ordered CaTe0.2Se0.8 in Immm, pressure: 1 GPa by r²SCAN → lattice constant a 4.225 Å, lattice constant b 6.004 Å, lattice constant c 21.18 Å, density 3.980 g/cm³, mean distance to the nearest neighbour 2.952 Å, shortest distance from Te to its first shell of neighbours 3.002 Å
Al4Bi3In3P4 in R3m by HSE06 → volume 27.6 Å³ per atom
ordered In0.8Ga0.2Sb in Imm2 by PET-OMAD-S+D3(BJ) (machine-learned potential) (remark: without LO-TO splitting) → highest zone-center phonon frequency 209 cm⁻¹
CN2Si in Pmn21 by HSE06 → calculated band gap 2.77 eV
AlHfIrMg in F-43m by PBEsol → formation energy -0.63 eV per atom
MoN4TiZr2 in Cmmm by HISS → calculated band gap 0.00 eV
O6SSrZr in P312, +3.6% shear, axes [11-20] and [0001] by DD-r2SCANH → calculated smallest direct gap 5.450 eV
As2AuCs4Cu in C2/m by PBEsol → bulk modulus 18 GPa